Compound; Symmetry; System; Functional; Remark; Relaxation energy (charge +2, from the geometry of charge +3) [eV]; Huang Rhys factor (charge +2, from the geometry of charge +3)
indium gallium zinc oxide; P2/m, No. 10; vacancy–N defect pair (V_Zn–N_O), cation-ordered cell, site O (3 In + 1 Zn, mean distance 2.12 Å), after capturing an electron site O (2 Ga + 2 Zn, mean distance 1.99 Å), total moment 0 μB for q = +3 and 1 μB for q = +2; DFT-r2SCAN; "it has rearranged away from the named sites; the same atoms are lower as another defect; from an extrapolated curve; such values missed their lab check"; 1.30; 34